Calculated properties

We ran rev-vdW-DF2 on the band of the antisymmetric Si-O stretch of O bonded to two Si (one mode per cell) at the reacting site before the step O-SiMe3* + SiH2Cl2 → O-SiH2Cl* + SiMe3Cl (earlier: SiMe3(NMe2) binds at O-H and loses NMe2 as HNMe2) on α-cristobalite SiO2(101) with 4.9 single silanols per nm² (1.6 nm² cell) and found that its mean length of the stretching bonds is 1.640 Å.